DFT results

r²SCAN+U run on pyrochlore Mn₂Lu₂O₇ finished: K_0 = 216 GPa
r²SCAN+rVV10 run on Cd₂CP₂O₆Cl₂·5H₂O (P-1, no. 2) finished: K_0 = 29 GPa
DFT (r2SCAN) run on InPbIO₆ (P312, no. 149) finished: K_0 = 95 GPa
DFT (r2SCAN) run on rutile SnO2 (P42/mnm), no spin finished: K_0 = 206 GPa [experimental value: SnO2 (rutile, P42/mnm): bulk modulus = 218 GPa (K' fixed at 7)]
r²SCAN+rVV10 run on Hf2SnSb3 (P21/m) finished: K_0 = 97 GPa
DFT (r2SCAN) run on mercury phosphide (HgP) (R-3m, no. 166) finished: K_0 = 27 GPa
DFT (r2SCAN) run on cerium protactinium oxide (Ce₆PaO₁₂) (R-3, no. 148) finished: K_0 = 139 GPa
DFT (PBEsol) run on hafnium telluride (Hf₂Te) (C2/m, no. 12) finished: K_0 = 88 GPa
DFT (r2SCAN) run on intermetallic MnFe₃Al₄ (P4/mmm, no. 123) finished: K_0 = 130 GPa
r²SCAN+U run on lithium copper oxide (Li₃CuO₃) (P4₂/mnm, no. 136) finished: K_0 = 86 GPa
r²SCAN+U run on Tl6TeO6 (R-3) finished: K_0 = 33 GPa
DFT (r2SCAN) run on intermetallic Ti₄GaSn (P-6m2, no. 187) finished: K_0 = 120 GPa
DFT (r2SCAN) run on Ti4ON (P2/m) finished: K_0 = 199 GPa
DFT (r2SCAN) run on intermetallic TbCuSn₂ (P4/nmm, no. 129) finished: K_0 = 71 GPa
r²SCAN+rVV10 run on AgGaSeS (Cc) finished: K_0 = 60 GPa
DFT (r2SCAN) run on Mn3SnC (Pm-3m) finished: K_0 = 95 GPa